First-principles data

When the gas-phase ion-pair formation e⁻ + BMe2(iPr) → BMe2⁺ + iPr⁻ + e⁻ is calculated with r2SCAN-D4//ωB97X-D3(BJ) (remark: not checked against measurements), the thermodynamic energy threshold E_thr at 0 K is 10.21 eV.

When the gas-phase dissociative ionization e⁻ + Bi(vinyl) → Bi⁺ + C2H3 + 2 e⁻ is calculated with r2SCAN-D4//ωB97X-D3(BJ) (remark: not checked against measurements; an atom's spin-orbit lowering may be too small), the thermodynamic energy threshold E_thr at 0 K is 9.52 eV.

When the gas-phase DEA channel TiF(OH) + e⁻ → TiF⁻ + OH is calculated with CCSD(T)//ωB97X-D3(BJ) (remark: not checked against measurements), the thermodynamic energy threshold E_thr at 0 K is 4.36 eV.

We ran r2SCAN-D4//ωB97X-D3(BJ) on the gas-phase dissociative electron attachment e⁻ + Ga(allyl) → Ga⁻ + allyl (remark: not checked against measurements; an atom's spin-orbit lowering may be too small) and found that its thermodynamic energy threshold E_thr at 0 K is 1.76 eV.

When the gas-phase dissociative ionization e⁻ + SiCl2(NEt2) → SiCl2 + NEt2⁺ (rearranged) + 2 e⁻ is calculated with r2SCAN-D4//ωB97X-D3(BJ) (remark: not checked against measurements), the thermodynamic energy threshold E_thr at 0 K is 7.56 eV.

When the gas-phase electron–TeOF2 collision process yielding the TeF2⁺ fragment ion, a neutral O atom and 2 free electrons is calculated with B2GP-PLYP-D3(BJ)//ωB97X-D3(BJ) (remark: not checked against measurements), the thermodynamic energy threshold E_thr at 0 K is 13.53 eV.

When the gas-phase ion-pair formation e⁻ + InMe(SiMe3) → InMe⁻ + SiMe3⁺ + e⁻ is calculated with ωB97M-V//ωB97X-D3(BJ) (remark: not checked against measurements), the thermodynamic energy threshold E_thr at 0 K is 7.08 eV.

We ran r2SCAN-D4//ωB97X-D3(BJ) on the gas-phase dissociative electron attachment e⁻ + In(O2CH)3 → In(O2CH)2⁻ + O2CH (remark: not checked against measurements) and found that its thermodynamic energy threshold E_thr at 0 K is 1.12 eV.